Simulation summary

Q: What does HSE06 hybrid DFT give for RbCdCl₂Br in No. 123 (+2% [001] uniaxial strain)?
A: The computed direct band gap is 3.190 eV, the orientationally averaged effective hole mass (harmonic average) is 0.580 m0, the elastic strain energy is 1.420 meV/atom and the uniaxial stress (+ tensile, − compressive) is 0.797 GPa.

Q: What does RS-DDH give for RbSrRhF₆ in No. 216?
A: The computed direct band gap is 6.967 eV.